Simulation summary

Compound & Symmetry & System & Theory & Result \\
\hline
tetragonal BeZnO₂ & #122 & temperature: 300, bands: hse06, carriers: electrons, doping: 19 & AMSET (r²SCAN's bands fitted to HSE06's, without spin-orbit coupling) & Seebeck coefficient with 10¹⁹ electrons per cm³ at 300 K by AMSET -157 μV/K; peak power factor with electrons at 300 K by AMSET 3.9 μW/(cm K²); peak power factor with electrons at 300 K by AMSET along the best axis 4.0 μW/(cm K²); ratio of the best axis's peak power factor with electrons at 300 K by AMSET to the worst axis's at that doping 1.1; peak figure of merit with electrons at 300 K for an assumed lattice 0.11 \\
tetragonal SnMgSb₂ & #122 & - & AMSET without the carriers' screening of phonons (r²SCAN's bands fitted to HSE06's, with spin-orbit coupling) & Seebeck coefficient with 10¹⁹ electrons per cm³ at 300 K by AMSET -113 μV/K; rate at which polar phonons scatter electrons in the pure crystal at 300 K 4.7 per ps; share of polar phonons in the pure crystal's scattering of electrons at 300 K 93 %; conductivity with 10¹⁹ electrons per cm³ at 300 K by AMSET 1003 S/cm \\
tetragonal AgBaSeF & #129 & temperature: 300, bands: hse06, carriers: electrons, doping: 19 & AMSET (r²SCAN's bands fitted to HSE06's, without spin-orbit coupling) & Seebeck coefficient with 10¹⁹ electrons per cm³ at 300 K by AMSET -159 μV/K; peak power factor with electrons at 300 K by AMSET 4.0 μW/(cm K²); peak power factor with electrons at 300 K by AMSET along the best axis 4.4 μW/(cm K²); ratio of the best axis's peak power factor with electrons at 300 K by AMSET to the worst axis's at that doping 1.4; peak figure of merit with electrons at 300 K for an assumed lattice 0.10 \\
LaGaSe2 & R-3m & temperature: 300, bands: hse06, carriers: electrons, doping: 19 & AMSET without the carriers' screening of phonons (r²SCAN's bands fitted to HSE06's, with spin-orbit coupling) & Seebeck coefficient with 10¹⁹ electrons per cm³ at 300 K by AMSET -337 μV/K; peak power factor with electrons at 300 K by AMSET 6.6 μW/(cm K²); peak power factor with electrons at 300 K by AMSET along the best axis 7.8 μW/(cm K²); ratio of the best axis's peak power factor with electrons at 300 K by AMSET to the worst axis's at that doping 1.9; peak figure of merit with electrons at 300 K for an assumed lattice 0.16 \\
ottemannite Sn₂S₃ & - & temperature: 300, bands: hse06, carriers: electrons, doping: 19 & AMSET without the carriers' screening of phonons (r²SCAN's bands fitted to HSE06's, with spin-orbit coupling) & Seebeck coefficient with 10¹⁹ electrons per cm³ at 300 K by AMSET -376 μV/K; peak power factor with electrons at 300 K by AMSET 15.2 μW/(cm K²); peak power factor with electrons at 300 K by AMSET along the best axis 21.9 μW/(cm K²); ratio of the best axis's peak power factor with electrons at 300 K by AMSET to the worst axis's at that doping 3.2; peak figure of merit with electrons at 300 K for an assumed lattice 0.36 \\
Nb2S9 & P-1 & - & AMSET without the carriers' screening of phonons (r²SCAN's bands fitted to HSE06's, with spin-orbit coupling) & Seebeck coefficient with 10¹⁹ electrons per cm³ at 300 K by AMSET -449 μV/K; rate at which polar phonons scatter electrons in the pure crystal at 300 K 49.3 per ps; share of polar phonons in the pure crystal's scattering of electrons at 300 K 83 %; conductivity with 10¹⁹ electrons per cm³ at 300 K by AMSET 10 S/cm \\
tetragonal Ga₂SiTe & #122 & temperature: 300, bands: hse06, carriers: electrons, doping: 19 & AMSET without the carriers' screening of phonons (r²SCAN's bands fitted to HSE06's, with spin-orbit coupling) & Seebeck coefficient with 10¹⁹ electrons per cm³ at 300 K by AMSET -322 μV/K; peak power factor with electrons at 300 K by AMSET 37.4 μW/(cm K²); peak power factor with electrons at 300 K by AMSET along the best axis 41.3 μW/(cm K²); ratio of the best axis's peak power factor with electrons at 300 K by AMSET to the worst axis's at that doping 1.5; peak figure of merit with electrons at 300 K for an assumed lattice 0.67 \\
LN-type SnZnO₃ & - & temperature: 300, bands: hse06, carriers: electrons, doping: 19 & AMSET (r²SCAN's bands fitted to HSE06's, without spin-orbit coupling) & Seebeck coefficient with 10¹⁹ electrons per cm³ at 300 K by AMSET -107 μV/K; peak power factor with electrons at 300 K by AMSET 3.3 μW/(cm K²); peak power factor with electrons at 300 K by AMSET along the best axis 3.3 μW/(cm K²); ratio of the best axis's peak power factor with electrons at 300 K by AMSET to the worst axis's at that doping 1.0; peak figure of merit with electrons at 300 K for an assumed lattice 0.09 \\
chalcopyrite AlCuTe₂ & - & temperature: 300, carriers: electrons, doping: 19 & AMSET, without screening, in r²SCAN with spin-orbit coupling & Seebeck coefficient with 10¹⁹ electrons per cm³ at 300 K by AMSET -201 μV/K \\
monoclinic InSb₃Te₆ & #11 & - & AMSET without the carriers' screening of phonons (r²SCAN's bands fitted to HSE06's, with spin-orbit coupling) & Seebeck coefficient with 10¹⁹ electrons per cm³ at 300 K by AMSET -135 μV/K; rate at which polar phonons scatter electrons in the pure crystal at 300 K 23.3 per ps; share of polar phonons in the pure crystal's scattering of electrons at 300 K 84 % \\